CaRh2Ge2 [I4/mmm], Hf substituting for Ca, 1 in 5; r2SCAN meta-GGA; substitution energy: 1.6 eV
stannite HgCu$_2$GeS$_4$ [I$\bar{4}$2m], Cu-site Se, 1/8 substitution; DFT (PBEsol) (remark: doubtful); substitution energy: 2.3 eV
Cu$_2$GeSe$_3$ [P31m], Ge-site Bi, 1/6 substitution; PET-MAD-S 1.6 (machine-learned potential); substitution energy: 0.2 eV
Y$_3$GeTe$_2$ [C2/m], Te-site Cl (site 1 of 3), 1/12 substitution; HSE06 hybrid DFT; substitution energy: 0.5 eV
intermetallic ScNbCo$_4$ [F$\bar{4}$3m], Co-site Pt, 1/16 substitution; SOGGA11 (remark: doubtful: it includes the strain energy of another functional's geometry); substitution energy: -1.1 eV
intermetallic Nb$_6$Zn$_7$ [R$\bar{3}$m], Nb-site Zr (15-fold site), 1/24 substitution; SOGGA (remark: doubtful: it includes the strain energy of another functional's geometry); substitution energy: -0.2 eV
hafnium silicide (Hf$_5$Si$_3$) [P6$_3$/mcm], Si-site Ga, 1/12 substitution; optB86b-vdW (remark: doubtful: it includes the strain energy of another functional's geometry); substitution energy: 0.7 eV
Sc5Ni2Sn [Fmmm], Co substituting for Ni, 1 in 8; r2SCAN meta-GGA; substitution energy: 0.6 eV
fluorite-type UN$_2$, N-site C, 1/32 substitution; BEEF-vdW; substitution energy: 3.2 eV
ScCd3InO6 [R3m], Zn substituting for Cd (site 2 of 3), 1 in 12; DFT (PBEsol); substitution energy: -0.9 eV
tin titanium oxide (SnTiO$_3$) [P$\bar{1}$], Ti-site vanadium, 1/6 substitution; r2SCAN+rVV10; substitution energy: 2.2 eV
NaCl-type SnTe, Te-site Cl, 1/16 substitution; r2SCAN meta-GGA; substitution energy: 0.0 eV
niobium vanadium oxide (NbVO$_5$) [C2/m], Nb-site Ti, 1/6 substitution; r2SCAN+D3(BJ); substitution energy: 1.6 eV
zirconium molybdenum carbide (Zr$_2$Mo$_2$C$_3$) [P$\bar{1}$], C-site Cl (next to 3 Mo and 3 Zr), 1/15 substitution; HSE06 hybrid DFT; substitution energy: 2.8 eV
ilmenite SnCdO$_3$, Cd-site Ta, 1/8 substitution; HSE06 hybrid DFT (remark: doubtful: it includes the strain energy of another functional's geometry); substitution energy: -0.9 eV
CuSbF6 [Fm-3m], Nb substituting for Sb, 1 in 4; r2SCAN meta-GGA (remark: doubtful: two programs disagree under PBEsol); substitution energy: -5.3 eV